Within r2SCAN+U, KHg₂CoO₄ in I222 is found to have a magnitude of the Co spin magnetic moment with spin-orbit coupling of 2.83 μ_B, a magnitude of the O spin magnetic moment with spin-orbit coupling of 0.19 μ_B and a net spin moment with SOC of 4.00 μB per formula unit.